{"formula": "monoclinic La2InTe", "sg": "P2/m", "xc": "DFT (PBEsol)", "crystal density [g cm⁻³]": 6.521, "average nearest-neighbor distance ⟨dNN⟩ [Å]": 3.217}
{"formula": "tetragonal CaNi2AlIn", "sg": "I-4m2", "xc": "r2SCAN meta-GGA", "crystal density [g cm⁻³]": 5.475, "average nearest-neighbor distance ⟨dNN⟩ [Å]": 2.567, "unit-cell parameter a [Å]": 4.186, "length of lattice vector c [Å]": 10.36, "average of the 4 shortest interatomic distances from the In site [Å]": 2.544}
{"formula": "tetragonal YPd2Ge2", "sg": "P4/nmm", "xc": "r2SCAN meta-GGA", "crystal density [g cm⁻³]": 8.098, "average nearest-neighbor distance ⟨dNN⟩ [Å]": 2.618, "unit-cell parameter a [Å]": 4.232, "length of lattice vector c [Å]": 10.23, "Pd-site bond distance averaged over the first neighbor shell [Å]": 2.499}
{"formula": "Ca8Pd", "sg": "Fm-3m", "xc": "r2SCAN meta-GGA", "crystal density [g cm⁻³]": 1.986, "average nearest-neighbor distance ⟨dNN⟩ [Å]": 3.080, "unit-cell parameter a [Å]": 11.26, "average of the 6 shortest interatomic distances from the Pd site [Å]": 2.823}